{"formula": "(2×1)-reconstructed Si(100) surface with each dimer capped by one OH and one H and all OH on the same side of the row", "case": "band of the Mo-Cl stretch of Cl bonded to Mo (mixed with the skeletal bend at Mo bonded to Cl and three O; one mode per cell) at the reacting site after the step O-H* + MoO2Cl2 → O-MoO2Cl* + HCl, 1.2 nm² surface cell", "xc": "rev-vdW-DF2", "remark": "the product may have lower forms", "mean length of the stretching bonds [Å]": 2.273}
{"formula": "β-Si₃N₄(0001) with NH₂ and NH coverages of 6.0 and 6.0 nm⁻²", "case": "band of the N-H stretch of weakly hydrogen-bonded NH bonded to two Si (2 modes per cell) at the reacting site before the step N-H* + MoCl5 → N-MoCl4* + HCl, 1.5 nm² surface cell", "xc": "r2SCAN+rVV10", "mean length of the stretching bonds [Å]": 1.021, "Cartesian force constant between the bond's two atoms (along the bond) [eV/Å²]": 38.1, "hydrogen-bond length from H to N [Å]": 2.24}
{"formula": "(101) surface of α-cristobalite SiO₂ with 4.9 Q³ silanols/nm²", "case": "band of the O-H stretch of OH bonded to Si (3 modes per cell) at the reacting site before the step O-H* + MoOCl4 → O-MoOCl3* + HCl, 1.6 nm² surface cell", "xc": "r2SCAN+rVV10", "mean length of the stretching bonds [Å]": 0.964, "Cartesian force constant between the bond's two atoms (along the bond) [eV/Å²]": 48.9}
{"formula": "OH-covered monoclinic HfO₂(-111) (2.3 terminal OH nm⁻², 2.3 bridging OH nm⁻²)", "case": "band of the O-C stretch of C bonded to Mo and O (the lower in wavenumber of 2 such; one mode per cell) at the reacting site after the step Mo(CO)6 → Mo(CO)5* + CO, 1.3 nm² surface cell", "xc": "r2SCAN+rVV10", "remark": "the product may have lower forms", "mean length of the stretching bonds [Å]": 1.166, "Cartesian force constant between the bond's two atoms (along the bond) [eV/Å²]": 86.7}